Calculated properties

Task: estimate the N12 result for the (11-20) face of trigonal Sr2Ag2PBi (space group P3m1) (6.9 Å thick) (remark: doubtful: it includes the strain energy of another functional's geometry).
Answer: surface energy γ 0.45 J m-2

Task: estimate the DFT-r2SCAN result for the (110) face of cubic NiCuAl2 intermetallic (space group Fm-3m) (6.2 Å thick).
Answer: surface energy γ 1.47 J m-2

Q: What does DFT-r2SCAN give for the (10-10) surface of PdPtSb2 (space group P-3m1) (7.1 Å film)?
A: The surface energy γ is 0.73 J m-2.

Q: What does MACE-MPA-0 (machine-learned potential) give for the (110) face of tetragonal Fe5Co2Pt2Ni intermetallic (space group P4mm) (3.8 Å thick)?
A: The surface energy γ is 2.05 J m-2.

Task: estimate the DFT-PBEsol result for the (010) face of monoclinic VTi3C2N2 (space group C2/m) (6.0 Å thick).
Answer: surface energy γ 3.12 J m-2

Q: What does r2SCAN+rVV10 give for the (10-10) surface of Ti6Pb2O (space group P-3m1) (15.4 Å film)?
A: The surface energy γ is 1.57 J m-2.

Task: estimate the DFT-r2SCAN result for the (11-20) face of rhombohedral tantalum carbide Ta3C2 (space group R-3m) (7.8 Å thick).
Answer: surface energy γ 3.65 J m-2

Q: What does rev-vdW-DF2 give for the (11-20) face of trigonal RbGeSbBr6 (space group P312) (10.8 Å thick) (remark: doubtful: it includes the strain energy of another functional's geometry)?
A: The surface energy γ is 0.20 J m-2.

Task: estimate the r2SCAN+SOC result for the (100) surface of Ta3As (space group I-4) (12.9 Å film) (remark: doubtful: it includes the strain energy of another functional's geometry).
Answer: surface energy γ 2.44 J m-2

Task: estimate the DFT-r2SCAN result for the (100) face of tetragonal TaAsO5 (space group P4/n) (6.6 Å thick).
Answer: surface energy γ 1.07 J m-2

Q: What does DFT-PBEsol give for the (010) surface of NbCoP (space group Pnma) (3.6 Å film)?
A: The surface energy γ is 2.76 J m-2.

Task: estimate the PET-MAD-S 1.6 (machine-learned potential) result for the (110) face of tetragonal Mg3Zn2Sn intermetallic (space group P4/mmm) (11.7 Å thick).
Answer: surface energy γ 0.71 J m-2